First-principles data

- NbSi (Pnma): PET-OMAD-S (machine-learned potential) lowest optical phonon at the zone centre (negative if imaginary) 160.0 cm⁻¹
- Cs2CuInCl6 (Fm-3m): PET-OMAD-S (machine-learned potential) lowest optical phonon at the zone centre (negative if imaginary) 53.95 cm⁻¹
- NbMo2CrO6 (R3), in the unit cell of VMo2CrO6: DFT (PBEsol) (remark: doubtful) lowest optical phonon at the zone centre (negative if imaginary) 216.8 cm⁻¹
- HfNi3Zn4 (I4/mmm): DFT (PBEsol) lowest optical phonon at the zone centre (negative if imaginary) -43.12 cm⁻¹
- Sr7CaAs4 (R3m), in the unit cell of Sr7CaP4: r2SCAN meta-GGA lowest optical phonon at the zone centre (negative if imaginary) 51.39 cm⁻¹
- Hf2GeS4Se2 (Cm): rVV10 lowest optical phonon at the zone centre (negative if imaginary) -53.62 cm⁻¹
- BeCdSn2SbAs3 (Cm), (001)-plane biaxial strain: -2.4%: SevenNet-0 (machine-learned potential) lowest optical phonon at the zone centre (negative if imaginary) 42.64 cm⁻¹
- chalcopyrite copper indium diselenide, ε_[110] = +1.6%, uniaxial: r2SCAN meta-GGA lowest optical phonon at the zone centre (negative if imaginary) 57.87 cm⁻¹, mean lattice thermal conductivity at 300 K 7.282 W/(m K), lattice thermal conductivity across the c axis at 300 K 7.314 W/(m K), lattice thermal conductivity along the c axis at 300 K 7.218 W/(m K), mean lattice thermal conductivity at 300 K with a single isotope of each element 7.320 W/(m K) [expt.: unstrained CuInSe2 (I-42d): thermal conductivity = 3.7 W/(m K) (298 K); unstrained CuInSe2 (chalcopyrite, I-42d): thermal conductivity = 9 W/(m K), thermal conductivity = 0.086 W/(cm K)]
- CaGaH5 (P21): r2SCAN meta-GGA lowest optical phonon at the zone centre (negative if imaginary) 66.41 cm⁻¹, mean electronic relative permittivity 4.333, long-wavelength refractive index (mean over directions) 2.082
- NbPt2 (Immm): DFT (PBEsol) lowest optical phonon at the zone centre (negative if imaginary) 107.5 cm⁻¹
- CuAg2In (I4/mmm): PET-MAD-S 1.6 (machine-learned potential) lowest optical phonon at the zone centre (negative if imaginary) 81.05 cm⁻¹
- GeSi3 (P2/m), -1.5% biaxial (010) strain at constant perpendicular cell length: optB88-vdW lowest optical phonon at the zone centre (negative if imaginary) 75.30 cm⁻¹